Computed values

| Crystal | Case | Method | Remark | Quadrupole coupling C_Q of ¹⁷O [MHz] |
|---|---|---|---|---|
| amorphous InGaZnO4 of low density (5.24 g/cm³) | O atom (bonded to 1 In, 1 Ga and 1 Zn at 1.85 to 2.01 Å), defect-free, quenched sample 6 | HSE06 on r²SCAN geometries | such values missed their lab check; a learned potential made the glass | 5.18 |